crystal, space group, system, theory, result, lab value
Ni₈H, No. 164, -, DFT-r2SCAN, ρ 9.03 g/cm^3; ΔE vs. competing phases 47 meV per atom; atomization energy per atom 4.35 eV atom⁻¹; total density of states (TDOS) at EF 1.12 per eV per atom, -
Li₂CuAlP₂, No. 122, -, r²SCAN+rVV10, ρ 3.12 g/cm^3; ΔE vs. competing phases 32 meV per atom; atomization energy per atom 3.67 eV atom⁻¹, -
Na3LuSb2, P42/nmc, -, DFT-r2SCAN, ρ 4.31 g/cm^3; ΔE vs. competing phases 62 meV per atom; atomization energy per atom 2.83 eV atom⁻¹, -
KMg₄Sb₃, No. 166, -, r²SCAN+rVV10, ρ 3.47 g/cm^3; ΔE vs. competing phases -2 meV per atom; atomization energy per atom 2.66 eV atom⁻¹, -
LiTiCl₃, No. 22, -, r²SCAN+U+rVV10, ρ 2.63 g/cm^3, -
MnO, Pmmn, -, r²SCAN+U, ρ 4.28 g/cm^3, "MnO (rocksalt, Fm-3m): density 5.45 g/cm³"
Rb₂LiAlF₆, No. 225, -, DFT-PBE, ρ 3.80 g/cm^3; ΔE vs. competing phases 17 meV per atom; atomization energy per atom 4.51 eV atom⁻¹, -
La2TcO4, I4/mmm, -, r²SCAN+rVV10, ρ 6.96 g/cm^3; ΔE vs. competing phases 93 meV per atom; atomization energy per atom 6.77 eV atom⁻¹, -
NaSr₂TcO₆, No. 14, -, DFT-r2SCAN, ρ 4.88 g/cm^3; ΔE vs. competing phases -41 meV per atom; atomization energy per atom 5.13 eV atom⁻¹, -
TiReO₄, No. 65, -, DFT-r2SCAN, ρ 7.63 g/cm^3; ΔE vs. competing phases 84 meV per atom; atomization energy per atom 6.33 eV atom⁻¹; total density of states (TDOS) at EF 0.02 per eV per atom, -
SbTeF, No. 186, -, r²SCAN+D4, ρ 5.68 g/cm^3; ΔE vs. competing phases 139 meV per atom, -
ErSeI, No. 59, -, DFT-PBE, ρ 5.17 g/cm^3; ΔE vs. competing phases -16 meV per atom, -
Li₄MnCl₆F, No. 119, -, DFT-r2SCAN, ρ 2.03 g/cm^3; ΔE vs. competing phases 53 meV per atom; atomization energy per atom 3.48 eV atom⁻¹, -
LiCaSb, P4/nmm, -, DFT-PBE, ρ 3.71 g/cm^3; ΔE vs. competing phases 20 meV per atom; atomization energy per atom 3.00 eV atom⁻¹, -
ZnTaO₃F, No. 2, -, r²SCAN+rVV10, ρ 7.52 g/cm^3; ΔE vs. competing phases 13 meV per atom; atomization energy per atom 6.01 eV atom⁻¹, -
Li3NbO4, Pmn21, -, DFT-PBE, ρ 3.18 g/cm^3; ΔE vs. competing phases -43 meV per atom; atomization energy per atom 5.48 eV atom⁻¹, -
La₂Y₄Se₉S₂, No. 6, spin-unpolarized, DFT-r2SCAN, ρ 5.62 g/cm^3; atomization energy per atom 5.09 eV atom⁻¹, -
Th2Ti2Sn2O3, I4/mmm, -, DFT-r2SCAN, ρ 8.44 g/cm^3; ΔE vs. competing phases 78 meV per atom; atomization energy per atom 6.28 eV atom⁻¹; total density of states (TDOS) at EF 0.29 per eV per atom, -
niobium subcarbide (Nb₂C), No. 164, -, DFT-PBE, ρ 7.73 g/cm^3; ΔE vs. competing phases 16 meV per atom; atomization energy per atom 7.78 eV atom⁻¹; total density of states (TDOS) at EF 0.40 per eV per atom, "density 7.85 g/cm³ (Mo2C type, x-ray); Nb2C (hexagonal, P63/mmc): cohesive energy 8.1 eV per atom (atomization energy from thermochemical data at 298 K)"
NaZn₄As₃, No. 166, -, r²SCAN+rVV10, ρ 5.33 g/cm^3; ΔE vs. competing phases -15 meV per atom; atomization energy per atom 2.47 eV atom⁻¹, -
LaFe₂Ga₂, No. 139, -, DFT-PBE, ρ 7.13 g/cm^3; ΔE vs. competing phases 179 meV per atom; atomization energy per atom 4.10 eV atom⁻¹; total density of states (TDOS) at EF 0.64 per eV per atom, -
β-beryllium hydroxide, -, -, r²SCAN+rVV10, ρ 2.00 g/cm^3; ΔE vs. competing phases -8 meV per atom; atomization energy per atom 4.71 eV atom⁻¹, "density 1924 kg/m³ (behoite, β, 298 K), cohesive energy 517.98 kcal/mol, or 4.4924 eV per atom (single crystal, atomization enthalpy at 298.15 K)"
NpSe₃, No. 223, -, r²SCAN+rVV10, ρ 9.49 g/cm^3; atomization energy per atom 4.46 eV atom⁻¹; total density of states (TDOS) at EF 0.217 per eV per atom, -
Pt₄Se₃Cl₂, No. 47, -, r²SCAN+rVV10, ρ 9.20 g/cm^3; ΔE vs. competing phases 29 meV per atom; atomization energy per atom 4.35 eV atom⁻¹, -
KPt4Ge2, Cmmm, -, DFT-r2SCAN, ρ 12.51 g/cm^3; atomization energy per atom 4.85 eV atom⁻¹; total density of states (TDOS) at EF 0.37 per eV per atom, -
SrOsNbO₆, No. 149, -, DFT-r2SCAN, ρ 6.04 g/cm^3; ΔE vs. competing phases 60 meV per atom; atomization energy per atom 6.06 eV atom⁻¹, -
Ta2Co5B2P, P4/mbm, -, DFT-r2SCAN, ρ 11.03 g/cm^3; ΔE vs. competing phases 110 meV per atom; atomization energy per atom 5.93 eV atom⁻¹; total density of states (TDOS) at EF 0.36 per eV per atom, -
BaNpO₃, No. 62, -, DFT-PBE, ρ 8.24 g/cm^3; ΔE vs. competing phases -99 meV per atom; atomization energy per atom 6.26 eV atom⁻¹; total density of states (TDOS) at EF 1.12 per eV per atom, -
cubic perovskite CsCaCl3, Pm-3m, -, r²SCAN+rVV10, ρ 3.00 g/cm^3; atomization energy per atom 4.08 eV atom⁻¹, density 2.9 g/cm³
LaFeB4, Cmmm, no spin, DFT-r2SCAN, ρ 6.18 g/cm^3; atomization energy per atom 5.91 eV atom⁻¹; total density of states (TDOS) at EF 0.24 per eV per atom, -
chalcopyrite beryllium silicon nitride, -, -, DFT-r2SCAN, ρ 3.25 g/cm^3; ΔE vs. competing phases -141 meV per atom; atomization energy per atom 5.91 eV atom⁻¹, "BeSiN2 (wurtzite, P63mc): density 3.24 g/cm³ (X-ray density)"
potassium fluorochromate (KCrO₃F), No. 9, -, r²SCAN+rVV10, ρ 2.82 g/cm^3; ΔE vs. competing phases 3 meV per atom; atomization energy per atom 4.57 eV atom⁻¹, "KCrO3F (tetragonal, I41/a): density 2.66 g/cm³ (single crystal)"